Calculated properties

Crystal; Space group; System; Method; Workfunction [eV]
RhTi2 (001); Cmcm; film thickness 4.3 Å; PBEsol; 4.20